First-principles data

r2SCAN+D3(BJ) predicts that indium monotelluride (R3m) (remark: without LO-TO splitting) has a maximum zone-center phonon frequency (no LO-TO splitting) of 206 cm⁻¹.

rVV10 predicts that GeBiTe2Se (C2) (remark: without LO-TO splitting) has a maximum zone-center phonon frequency (no LO-TO splitting) of 272 cm⁻¹.

DFT-LDA predicts that Ga4AsBi3 (I-42m) (remark: without LO-TO splitting) has a maximum zone-center phonon frequency (no LO-TO splitting) of 237 cm⁻¹.

r2SCAN meta-GGA gives KTlCu4Nb2S8 (Pm) (remark: without LO-TO splitting) a maximum zone-center phonon frequency (no LO-TO splitting) of 445 cm⁻¹.

r2SCAN meta-GGA predicts that Sc3Pd2Ni (P4/mmm) (ε_[110] = -3%, uniaxial) (remark: without LO-TO splitting) has a maximum zone-center phonon frequency (no LO-TO splitting) of 243 cm⁻¹.

GGA-PBEsol predicts that α-zinc diphosphide (+3% biaxial strain parallel to (001), zero out-of-plane strain) (remark: without LO-TO splitting) has a maximum zone-center phonon frequency (no LO-TO splitting) of 452 cm⁻¹.

GGA-PBEsol predicts that FePtNi2 (P4/mmm) (remark: without LO-TO splitting) has a maximum zone-center phonon frequency (no LO-TO splitting) of 248 cm⁻¹.

GGA-PBEsol gives BaSeBr (Immm) (under uniaxial strain of -4.5% in the [010] direction, other dimensions fixed) (remark: without LO-TO splitting) a maximum zone-center phonon frequency (no LO-TO splitting) of 263 cm⁻¹.